{"compound": "MnFe₂CoNi₈", "space_group": "Pmm2, no. 25", "system": "+1.6% (010) biaxial strain, out-of-plane dimension fixed", "method": "MEAM (force field)", "energy relative to the unstrained structure [meV per atom]": 7.046, "avg. in-plane stress (+ = tension) [GPa]": 6.021}
{"compound": "SnMoS₄", "space_group": "P2/m, no. 10", "method": "DFT-LDA", "remark": "doubtful: it includes the strain energy of another functional's geometry", "formation energy [eV per atom]": -0.56}
{"compound": "HfZrCN", "space_group": "Cm, no. 8", "system": "uniaxially strained by +1.6% along [100]", "method": "DFT-LDA", "a [angstrom]": 10.85, "unit-cell parameter b [angstrom]": 3.208, "c-axis lattice parameter [angstrom]": 9.116, "density [g/cc]": 10.31, "mean nearest-neighbour (NN) spacing [angstrom]": 2.267, "smallest first-neighbour distance of carbon [angstrom]": 2.245}
{"compound": "ordered W₀.₅Mo₀.₅O₃", "space_group": "P4/n, no. 85", "system": "biaxial ε∥ = +0.5%, (001) plane", "method": "TPSS", "harmonic mean of the directional hole effective masses [m₀]": 2.102, "energy relative to the unstrained structure [meV per atom]": -0.073, "avg. in-plane stress (+ = tension) [GPa]": 0.384}
{"compound": "Cs4ZnCl6", "space_group": "Im-3m", "system": "+3% uniaxial strain along [001]", "method": "PET-OMat-S (machine-learned potential)", "energy relative to the unstrained structure [meV per atom]": 1.352, "longitudinal stress in uniaxial tension (+) or compression (−) [GPa]": 0.342}
{"compound": "Hf₆TaCr₃B₈", "space_group": "P6/mmm, no. 191", "method": "DFT (PBE)", "maximum local spin moment [Bohr magnetons]": 0.480}
{"compound": "KMgNiO₆I", "space_group": "P312, no. 149", "system": "biaxial ε∥ = +1.2%, (0001) plane", "method": "PBEsol+U", "net magnetization [μB/atom]": 0.20}
{"compound": "TaWN₂", "space_group": "Pmm2, no. 25", "method": "DFT (PBE)", "electronic density of states near the Fermi level (within about 0.2 eV) [states/eV per atom]": 0.387, "mean magnitude of the group velocity on the Fermi surface [10⁵ m/s]": 5.124}
{"compound": "HfPtS4", "space_group": "P2/m", "system": "-3% uniaxial strain along [001]", "method": "MACE-MPA-0+D3(BJ) (machine-learned potential)", "softest optical mode frequency at q = 0 (negative if unstable) [cm⁻¹]": 39.18}
{"compound": "ZrWSe₄", "space_group": "Pc, no. 7", "method": "r2SCAN meta-GGA", "electronic density of states near the Fermi level (within about 0.4 eV) [states/eV per atom]": 0.441}
{"compound": "ScInN2", "space_group": "C2/m", "method": "DFT (PBEsol)", "formation energy [eV per atom]": -0.96}
{"compound": "Li₂H₂OS", "space_group": "Pm, no. 6", "method": "DFT (PBEsol)", "density [g/cc]": 1.656, "mean nearest-neighbour (NN) spacing [angstrom]": 1.422, "a [angstrom]": 3.422, "unit-cell parameter b [angstrom]": 3.615, "c-axis lattice parameter [angstrom]": 5.224, "angle β between the conventional lattice vectors a and c [°]": 96.94}